First-principles data

We ran r²SCAN+rVV10 on CaAgBi [No. 186] and found that its D_calc is 7.57 g/cm^3, its E_hull (compound itself excluded from the hull) is -25 meV/atom and its cohesive energy is 3.29 eV atom⁻¹.

We ran DFT-r2SCAN on NbCoBe4 [No. 187] and found that its D_calc is 5.17 g/cm^3, its cohesive energy is 4.59 eV atom⁻¹ and its density of states at the Fermi level is 0.48 per eV per atom.

We ran DFT-r2SCAN on Rh12Te5 [No. 87] and found that its D_calc is 11.16 g/cm^3, its cohesive energy is 4.63 eV atom⁻¹ and its density of states at the Fermi level is 0.86 per eV per atom.

We ran r²SCAN+rVV10 on KBeAs [No. 198] and found that its D_calc is 3.14 g/cm^3, its E_hull (compound itself excluded from the hull) is 187 meV/atom and its cohesive energy is 2.99 eV atom⁻¹.

When Ru3As4Te2 [No. 14] is calculated with DFT-r2SCAN, the D_calc is 8.39 g/cm^3, the E_hull (compound itself excluded from the hull) is 7 meV/atom and the cohesive energy is 4.34 eV atom⁻¹.

When GdZnSi [I-4m2] is calculated with DFT-r2SCAN, the D_calc is 6.95 g/cm^3, the E_hull (compound itself excluded from the hull) is 36 meV/atom, the cohesive energy is 4.04 eV atom⁻¹ and the density of states at the Fermi level is 0.40 per eV per atom.

When AlVO4 [No. 181] is calculated with DFT-PBE, the D_calc is 2.25 g/cm^3, the E_hull (compound itself excluded from the hull) is 8 meV/atom and the cohesive energy is 6.19 eV atom⁻¹.

When Cs2Cu4ClF11 [No. 13] is calculated with DFT-r2SCAN, the D_calc is 4.51 g/cm^3, the E_hull (compound itself excluded from the hull) is 20 meV/atom and the cohesive energy is 3.58 eV atom⁻¹.

We ran DFT-r2SCAN on Cs4CaCr3Br12 [Im-3] and found that its D_calc is 4.32 g/cm^3, its E_hull (compound itself excluded from the hull) is 13 meV/atom and its cohesive energy is 3.22 eV atom⁻¹.

We ran DFT-r2SCAN on RbAlO2 [No. 227] and found that its D_calc is 3.71 g/cm^3 and its cohesive energy is 5.27 eV atom⁻¹.

When CsVMnAs2 [No. 66] is calculated with r²SCAN+rVV10, the D_calc is 4.97 g/cm^3, the E_hull (compound itself excluded from the hull) is 31 meV/atom and the cohesive energy is 3.70 eV atom⁻¹.

We ran DFT-r2SCAN on Pt2Al2Sn [No. 194] and found that its D_calc is 10.16 g/cm^3, its cohesive energy is 5.21 eV atom⁻¹ and its density of states at the Fermi level is 0.313 per eV per atom.